First-principles data

| crystal | symmetry | case | theory | remark | isotropic hyperfine constant a_iso of ¹³⁹La [MHz] | anisotropic ¹³⁹La hyperfine coupling constant b (A∥ = a + 2b) [MHz] |
|---|---|---|---|---|---|---|
| hexagonal La2O3 | - | O vacancy defect paired with an Al atom occupying a La lattice site (Vac_O–Al_La), charge -2, spin 1, on the O site with 4 La at a mean 2.39 Å, about C1 symmetry, nucleus: La with 7 O at 2.32 to 2.78 Å, 3.84 Å from the atom with the most spin | PBEsol on HSE06 geometries | hardly checked against measurements for such a metal; the ground state is unsure; probably depends on the cell's size; the orbital term is left out, and may be large; the isotropic part lacks core polarization | 18.4 | -0.34 |
| ordered Hf0.5Zr0.5O2 | Pc, monoclinic | W atom occupying a Hf lattice site paired with a La atom occupying a Hf lattice site (W_Hf–La_Hf), polar orthorhombic phase, Hf and Zr in alternate (001) planes, charge -1, spin 1, about C1 symmetry, nucleus: La with 8 O at 2.23 to 2.92 Å, part of the defect, 3.68 Å from the atom with the most spin | PBEsol on HSE06 geometries | hardly checked against measurements for such a metal; the isotropic part lacks core polarization | 0.99 | 0.76 |
| monoclinic HfO2 | P21/c | La on Hf's site next to Zr on Hf's site, charge +2, spin 3/2, about C1 symmetry, nucleus: La with 7 O at 2.34 to 2.42 Å, part of the defect, 4.31 Å from the atom with the most spin | PBEsol on HSE06 geometries | the isotropic part lacks core polarization | 56.1 | -11.6 |